Calculated properties

Task: estimate the r²SCAN result for the (110) facet of Cu (terminated by a half-occupied layer of Cu over Cu).
Answer: outward relaxation of surface Cu atoms relative to the slab center -0.16 Å

Task: estimate the r²SCAN result for the (110) facet of GaAl3P4 (gallium aluminum phosphide) in P-43m (terminated by Al2P2 over GaAlP2 and, on the other side, terminated by GaAlP2 over Al2P2).
Answer: surface energy averaged over both terminations 1.01 J/m2, depth of empty surface states below the conduction band minimum 0.41 eV and isotropic part of the mean tensile surface stress 0.6 N/m

Task: estimate the r²SCAN result for the (10-1) surface of FeGe2 in C2/m (ending in Ge over Ge and Fe).
Answer: mean of the two principal surface stresses (tension positive) -0.1 N/m

Task: estimate the HSE result for the (0001) facet of K6Na3AlSb4 (potassium sodium aluminum antimonide) in P63/mmc (terminated by a half-occupied layer of Sb over 3 K, from the bulk band edges).
Answer: CBM depth below vacuum 1.52 eV